InV3O9 (C2/c), (11-2) surface | r²SCAN (remark: perhaps lowered by a distortion) | surface energy per unit area 0.8 J m⁻²
NiPdAs(20$\bar{2}$1) slab (P$\bar{6}$2m), non-spin-polarized | r²SCAN | vacuum work function 4.8 eV
Y$_3$In(10$\bar{1}$0) slab (P6$_3$/mmc) | GGA-PBEsol | surface energy per unit area 1.1 J m⁻²
calcium ferrite-type CaAl2O4 (Pnma) | r²SCAN (on a learned potential's structures, which DFT didn't relax again where its forces were small, with any size correction from that potential's own relaxations) | interstitial Cu migration barrier along the lowest-energy path 0.257 eV
Cu3PSe4 (Pmn21) | r²SCAN | magnetization M 0.0 Bohr magnetons per atom
ScTe$_3$ (Cmcm) | r²SCAN+D4 | exfoliation energy (E$_{exf}$) 20.5 meV Å⁻² | exfoliation energy E$_{exf}$ (dispersion term omitted) 6.51 meV Å⁻²
Cu$_8$Ge (I4/mmm) | r²SCAN | mass per unit volume 9.06 g/cm^3 | E$_{hull}$ (compound itself excluded from the hull) 10 meV per atom | cohesion energy 3.88 eV/atom | total DOS at the Fermi energy 0.28 per eV per atom
cubic HoCu3Fe4O12 (Im-3) | r²SCAN | mass per unit volume 6.66 g/cm^3 | E$_{hull}$ (compound itself excluded from the hull) 13 meV per atom | total DOS at the Fermi energy 0.18 per eV per atom
Cs$_2$Mo$_4$O$_{13}$ (cesium tetramolybdate) (P$\bar{1}$) | r²SCAN+rVV10 | magnetization M 0.0 Bohr magnetons per atom
ZrWAl$_6$ (P4/mmm) | r²SCAN | bulk modulus 132 GPa
Hf$_3$Pd$_3$Al$_2$ (Cmcm) | r²SCAN | atomic volume 18 Å³/atom
chalcopyrite cadmium germanium arsenide | r²SCAN+rVV10 | {001} Wulff area fraction 0.0 %
CdAlSbSe (R3m), Ru at the Al position | the study of a defect in HSE06 (with r²SCAN's lattice and size correction) | HSE06 donor charge transition level below the conduction band minimum 0.49 eV | acceptor transition level of the defect above the valence band maximum (HSE06) 1.13 eV | deepest defect transition level measured from the nearer of the VBM and CBM (HSE06) 0.49 eV
Y$_2$InGe$_2$(301) slab (P4/mbm) | r²SCAN | vacuum work function 3.8 eV
Nb2O3 (P6322) | r²SCAN | largest site-resolved magnetic moment 1.00 μB | J$_s$ 0.00 T | ferromagnetic stabilization energy relative to the lowest competing magnetic order -1.3 meV per magnetic atom
BiAuO$_2$ (R$\bar{3}$m) | r²SCAN | computed VBM–CBM gap 0.8 eV
TaV(111) slab (Cmmm) | r²SCAN | surface energy per unit area 2.5 J m⁻²
BaCrF$_5$ (P2$_1$2$_1$2$_1$) | r²SCAN+rVV10 | enthalpy of formation -3.7 eV/atom
Zr$_2$CoCuGe$_2$(01$\bar{1}$2) slab (P3m1), non-spin-polarized | r²SCAN+rVV10 | surface energy per unit area 2.1 J m⁻²
TmPdGa$_2$(112) slab (Cmcm) | r²SCAN | vacuum work function 4.1 eV
ScCu3 (I4/mmm), (112) surface | r²SCAN | vacuum work function 3.9 eV
Cu$_3$In(100) slab (Pmmn) | r²SCAN | surface energy per unit area 1.2 J m⁻²
Ag$_2$MgGeO$_4$ (I$\bar{4}$) | HSE | hole Fermi surface complexity factor (HSE06) 4.3 | minimum effective mass of holes over all directions at the HSE06 level 2.24 m₀ | largest principal hole effective mass (HSE06) 47.69 m₀ | HSE06 minimum direct VB1–VB2 splitting near the VBM 0.13 eV | assured hole complexity factor calculated with the HSE06 hybrid functional 4.0 | assured hole density-of-states effective mass (HSE06) 6.96 m₀
Ru2Be2Ga (P4/mbm) | r²SCAN | enthalpy of formation -0.4 eV/atom